Calculated properties

DFT (r2SCAN) predicts that Mg2SeTe (R-3m) (-2.4% biaxial strain in the (0001) plane, other dimensions held) has an avg. NN distance r_NN of 2.778 Å, a shortest Mg nearest-neighbour distance of 2.745 Å and a d_max from Mg to its first coordination shell of 2.878 Å.
HSE06+D3(BJ) gives cinnabar-type mercury selenide (P3221) (ε_biax = +3% in the (11-20) plane) a minimum optical phonon frequency ω_min at the Γ point (imaginary modes negative) of 24.04 cm-1.